Simulation summary

orthorhombic Sn5Pb3Si2 (space group Imm2, No. 44); PET-MAD-S 1.6 (machine-learned potential) (remark: without LO-TO splitting); top optical phonon 300 cm-1
tetragonal Ti2CoN2 (space group I4/mmm, No. 139); MACE-MPA-0 (machine-learned potential) (remark: without LO-TO splitting); top optical phonon 505 cm-1
cubic SrCdYTaO6 (space group F-43m, No. 216); SevenNet-0 (machine-learned potential) (remark: without LO-TO splitting); top optical phonon 865 cm-1
tetragonal ZrVCu2Ga4 (space group P4mm, No. 99); DFT (r2SCAN) (remark: without LO-TO splitting); top optical phonon 265 cm-1
tetragonal Co2PtPd (space group P4/nmm, No. 129); PET-OMat-S (machine-learned potential) (remark: without LO-TO splitting); top optical phonon 256 cm-1
orthorhombic MnAuNiAl (space group Pmmm, No. 47); DFT (PBEsol) (remark: not the ground state; without LO-TO splitting); top optical phonon 324 cm-1
orthorhombic Hf4Ni3Co (space group Pmmm, No. 47); PET-OMat-S (machine-learned potential) (remark: without LO-TO splitting); top optical phonon 153 cm-1
orthorhombic CsKCdPb (space group Ama2, No. 40); PET-OMat-S (machine-learned potential) (remark: without LO-TO splitting); top optical phonon 146 cm-1
orthorhombic ZnSiO3 (space group Amm2, No. 38); SOGGA (remark: without LO-TO splitting); top optical phonon 983 cm-1
rhombohedral MgZn5S4Te2 (space group R3, No. 146); PET-OMat-S (machine-learned potential) (remark: without LO-TO splitting); top optical phonon 294 cm-1
tetragonal Sc2FeSn4Ge2 (space group I4/mmm, No. 139); DFT (PBEsol) (remark: without LO-TO splitting); top optical phonon 255 cm-1
trigonal HgZn3S4 (space group P3m1, No. 156); DFT (PBEsol) (remark: without LO-TO splitting); top optical phonon 338 cm-1